DFT results

## a free-standing (101) film of 8 cation layers cut from polar orthorhombic (Pca21) HfO2, polar axis c, with 1 × (O replaced by 2 Cl) on each face per 36 Å² cell
r2SCAN+rVV10 results
remark: not checked against measurements; it may have no barrier to the lower form; only metastable
average bond length d_avg of O coordinated to 3 metal atoms at the surface with positive polarization charge: 2.06 Å
⟨q_Bader⟩ of O_3c at the positive polar surface: -1.31 e

## initially bare rutile SnO2(110), after replacing 3.1 O per nm² by S, 1.29 nm² supercell
RPBE//r2SCAN+rVV10 results
remark: sensitive to the slab's thickness
modification-induced vacuum level shift, measured against the potential deep inside the slab: -0.19 eV

## Al(CH3CH(CH2)CH3)2(Me-AMD) adsorbed on the Al/Rh-terminated RhAl(110) surface, Me-amd: N,N'-dimethylacetamidinate
r2SCAN+rVV10//rev-vdW-DF2 results
remark: the same calculation in rev-vdW-DF2 missed its lab check on binding energies
harmonic Gibbs free energy of adsorption at 10 Pa and 300 °C: -0.29 eV
harmonic Gibbs free energy of adsorption at 10 Pa and 400 °C: 0.06 eV

## aluminum nitride, Ge substitutional on Al adjacent to a Zr substitutional on Al, charge +1, spin 1/2, about Cs symmetry, nucleus: Zr with 5 N at 2.04 to 2.71 Å, part of the defect and with the most spin
r2SCAN on HSE06 geometries results
remark: hardly checked against measurements for such a metal; this charge is never the stable one; much of the isotropic part may be the PAW potential's error; the isotropic part is numerically unsure by about 3 MHz; the orbital term is left out, and may be large; the isotropic part lacks core polarization; in a test radical the isotropic part was over 25% off the all-electron value
⁹¹Zr Fermi contact term A_iso: 57.7 MHz

## monoclinic ZrO2 (P21/c), Ru on Zr's site, charge 0, spin 1, about C1 symmetry, nucleus: Zr with 7 O at 2.06 to 2.30 Å, 3.34 Å from the atom with the most spin
DD-PBE0 on HSE06 geometries results
remark: not checked against measurements
⁹¹Zr quadrupole coupling constant C_Q: -26.4 MHz

## sapphire (aluminum oxide), Ga substitutional on Al adjacent to an O self-interstitial, charge +1, spin 1/2, about C1 symmetry, nucleus: Ga with 5 O at 1.82 to 2.07 Å, part of the defect, 2.5 Å from the atom with the most spin
r2SCAN on HSE06 geometries results
remark: the isotropic part lacks core polarization; in a test radical the isotropic part was over 25% off the all-electron value
⁶⁹Ga isotropic hyperfine coupling: -10.8 MHz
axial hyperfine coupling constant b of ⁶⁹Ga (with A∥ = a + 2b): -0.74 MHz

## bare Cu(110), C atom (in C2H5Zn; bonded to 2 H, C and Zn) of the adsorbed product of the step ZnEt2 → ZnEt* + Et*, coverage 0.93 per nm²
r2SCAN+rVV10 results
remark: the product may have lower forms
bonded C–H distance: 1.09 Å
C-C bond distance: 1.53 Å
bonded C–Zn distance: 1.97 Å
height h above the top non-H atom of the adsorbate-free slab: 3.3 Å

## Si0.5Ge0.5(100): OH on each dimer Si, H on each dimer Ge, on alternate sides of the row, etch step (*GeH)(*Si)2Si(OH) + HF(g) → (*Si)2SiF(OH) + *GeH2 (HF breaking the Si-Ge dimer bond), initial-state d(Si–O) = 1.66 Å, d(Si–Si) = 2.35, 2.37 Å, d(Si–Ge) = 2.47 Å, 1.22 nm² surface cell
r2SCAN+rVV10 results
remark: this method missed its lab check on barriers; one random arrangement of the alloy
intrinsic activation energy (relative to the adsorbed reactant): 1.61 eV
transition state energy with respect to the separated reactants: 0.92 eV
E_a,rev: 2.49 eV